Ag2ZnC4N4S4 in C2/c, +1.5% uniaxial strain along [100]
functional: PET-OMat-S (machine-learned potential)
E(ε) − E(0): 0.310 meV atom⁻¹
σ (uniaxial, tension positive): 0.331 GPa

Ru3Co in P-6m2, -1% biaxial strain in the (0001) plane
functional: DFT (PBEsol)
volume: 12.4 A^3/atom